r²SCAN on HSE06 geometries gives carbon at the nitrogen position paired with carbon at the nitrogen position (CN–CN) in sinoite (Si2N2O) (charge 0, spin 1, about C1 symmetry, nucleus: Si with 1 O at 1.62 Å, 2 N at 1.72 to 1.73 Å and 1 C at 1.80 Å, 4.15 Å from the atom with the most spin) (remark: the isotropic part lacks core polarization) an isotropic HFCC of ²⁹Si of 18.3 MHz and an anisotropic ²⁹Si hyperfine constant b (A∥ = a + 2b) of -0.63 MHz. r²SCAN+rVV10 gives O-doped layered hexagonal AlN, held flat, with O on 6.25% of anion sites and 2.08% of cation sites vacant for compensation (clamped to the wurtzite phase's (0001) plane at +2% biaxial strain, Al47N45O3 cell) (remark: not checked against measurements) a total energy relative to the wurtzite-structure film of 260.4 meV per formula unit. HSE06 ΔSCF predicts that a Zr atom (bonded to 6 O at 2.10 to 2.30 Å and 1 Cl at 2.42 Å; bonded to the added Cl; 1.7 Å into the orthorhombic Hf0.5Zr0.5O2 from the interface) at an O vacancy with added Cl (charge 0; spin moment 1 μB; 0.6 Å into the orthorhombic Hf0.5Zr0.5O2 from the interface) in a stack of orthorhombic Hf0.5Zr0.5O2(100) on amorphous SiO2 (remark: atoms' shifts narrowly missed their lab check; one small model of the interface; the alloy is an ordered stand-in; the mean of any spin-split line) has a Zr 3d core-level shift relative to the same atom in the defect-free structure of -1.71 eV. hybrid DFT (HSE06) predicts that tin at the silicon position paired with hydrogen in an interstitial position (Sn_Si–H_i) in low quartz (SiO2) (lowest-energy configuration for each charge state) (remark: the supercell may bias an open shell's anisotropy; not checked against measurements) has a rate of change of formation energy with (001) in-plane biaxial tensile strain at charge 0 of -132 meV/%, a minimum ∂E_form/∂ε over orientations, uniaxial tension along [100] with lateral relaxation, charge state 0 of -78 meV/% and a rate of change of the formation energy with uniaxial-stress tensile strain along [100], q = 0, highest value over orientations of -34 meV/%. DFT (r2SCAN) gives iridium at the gallium position (IrGa) in cubic GaP (net spin moment: 0 μB for charge 0, 1 μB for charge -1, metastable defect configuration for charge -1) (remark: the spin is unsure; such barriers missed their lab check, and real ones can be far lower) a Marcus activation energy for electron capture by the defect in charge state 0 of 0.73 eV and a Marcus activation energy for hole capture by the defect in charge state -1 of 1.24 eV. r²SCAN on HSE06 geometries predicts that beryllium at the hafnium position (BeHf) in m-HfO2 (charge -1, spin 1/2, about C1 symmetry, nucleus: Be with 3 O at 1.53 to 1.57 Å and 1 Hf at 2.59 Å, part of the defect, 3.21 Å from the atom with the most spin) (remark: this charge is never the stable one) has an isotropic hyperfine coupling constant for ⁹Be of 0.11 MHz, a ⁹Be dipolar HFC constant A_dip (A∥ = A_iso + 2A_dip) of -0.25 MHz, a CQ(⁹Be) of 1.95 MHz and a Voronoi atomic spin population ρ of 0.000 electrons. r²SCAN on r²SCAN+rVV10 geometries predicts that a C atom (in C14H20HfO; bonded to H, 2 C and Hf, and to Mo of the surface) of reacted Hf(MeCp)2Me(OMe) (rearranged) on uncovered (110) face of molybdenum (coverage 0.65 × 10¹⁴ cm⁻²) (remark: other products may be lower) has a Bader effective charge of carbon in the ground state of -0.37 e, a Bader charge on C in the core-hole state, including the charge of the hole of -1.33 e and an adsorbate's uptake of Bader electrons in response to core ionisation (overstates the charge transfer) of 0.68. ωB97M-V/C-PCM//B3LYP-D4 predicts that the aqueous cleavage of the Si-N bond of SiF3-N(SiH3)2 (a cluster model of silicon nitride) by H3PO4 (2 further explicit waters, etchant at 1 mol/L, associative path) (remark: this method missed its lab check) has a Gibbs free energy of TS4 (Si–O bond formation) relative to the separated reactants at 25 °C of 36.0 kJ mol⁻¹, a Gibbs free energy of the fourth intermediate (adduct) relative to the separated reactants at 25 °C of -0.9 kJ mol⁻¹, a ΔG(TS5) vs. separated reactants (H transfer, 25 °C) of -0.5 kJ mol⁻¹, a relative free energy ΔG of the adduct IM5 at 25 °C (separated reactants taken as zero) of -1.8 kJ mol⁻¹, a Gibbs energy of the sixth transition state relative to the separated reactants (Si-N breaks and H transfer, 25 °C) of 25.4 kJ/mol and a ΔG of the product complex vs. separated reactants (25 °C) of -19.9 kJ mol⁻¹.